Calculated properties

formula	functional	remark	rate per path of the adatom exchange mechanism with a surface-layer atom at 25 °C [s⁻¹]	rate per path of the adatom exchange mechanism with a surface-layer atom at 100 °C [s⁻¹]	rate per path of the adatom exchange mechanism with a surface-layer atom at 250 °C [s⁻¹]	rate per path of the adatom exchange mechanism with a surface-layer atom at 400 °C [s⁻¹]
tin adatom on iron (100)	transition-state theory on r²SCAN+rVV10 with RPBE's prefactor	this method missed its lab check on barriers; the prefactor is assumed, and may be tenfold off	1.2e-06	0.0057	89	19000
one Ir atom adsorbed on the Au(111) slab with an applied equibiaxial tensile strain of 3%	transition-state theory on RPBE with r²SCAN+rVV10's prefactor	not checked against measurements; the adatom is metastable, as it's lower once it enters or rearranges the surface; functionals disagree on its spin; the prefactor is assumed, and may be tenfold off; only a scale, as the barrier is under 3 kT	2.9e+12	2.9e+12	2.9e+12	2.9e+12
isolated Cu adatom on Al(111) with 25% Mg in the top layer	transition-state theory on RPBE with r²SCAN+rVV10's prefactor	not checked against measurements; the added element's arrangement is assumed; the prefactor is assumed, and may be tenfold off	3.1e+07	3.2e+08	4.7e+09	2.1e+10
isolated Co adatom on Co(0001) with 0.25 ML of Sb substituted into the surface layer	transition-state theory on RPBE	not checked against measurements; the adatom is metastable, as it's lower once it enters or rearranges the surface; the added element's arrangement is assumed; the prefactor is assumed, and may be tenfold off	36	5300	1.6e+06	3.7e+07
Cu adatom on pseudomorphic 2 ML Co/Rh(111)	transition-state theory on r²SCAN+rVV10 with PBEsol's prefactor	not checked against measurements; the search for paths was incomplete; a lower site may have been missed; the adatom is metastable, as it's lower once it enters or rearranges the surface; the added element's arrangement is assumed; the prefactor is assumed, and may be tenfold off	210000	5.5e+06	2.3e+08	1.8e+09
tantalum adatom on nickel (100)	transition-state theory on RPBE	the same calculation in r2SCAN+rVV10 missed its lab check on barriers; the prefactor is assumed, and may be tenfold off	0.0048	4.3	10000	730000
nickel adatom on zinc (0001)	transition-state theory on RPBE	the same calculation in r2SCAN+rVV10 missed its lab check on barriers; the adatom is partly embedded, or the surface buckles under it; the prefactor is assumed, and may be tenfold off	24000	1.5e+06	1.7e+08	2.6e+09
a single In adatom on Cu(110)	transition-state theory on PBEsol with r²SCAN+rVV10's prefactor	the same calculation in r2SCAN+rVV10 missed its lab check on barriers; the prefactor is assumed, and may be tenfold off	5.2e+06	6.6e+07	1.2e+09	5.8e+09
a single Co adatom on two layers of pseudomorphic Cu on Ir(111)	transition-state theory on RPBE with r²SCAN+rVV10's prefactor	not checked against measurements; the added element's arrangement is assumed; the prefactor is assumed, and may be tenfold off	140000	4.5e+06	2.4e+08	2.1e+09
lead adatom on palladium (100)	transition-state theory on r²SCAN+rVV10 with PBEsol's prefactor	this method missed its lab check on barriers; the slab's magnetism may be an artefact; the prefactor is assumed, and may be tenfold off	8.4e-07	0.0041	65	14000
isolated W adatom on Ta(110) with 25% Ga in the top layer	transition-state theory on r²SCAN+rVV10	not checked against measurements; the added element's arrangement is assumed; the prefactor is assumed, and may be tenfold off	5.1e-07	0.0031	64	16000
silicon adatom on magnesium (0001)	transition-state theory on r²SCAN+rVV10	this method missed its lab check on barriers; the prefactor is assumed, and may be tenfold off	3e+07	3.3e+08	5.3e+09	2.5e+10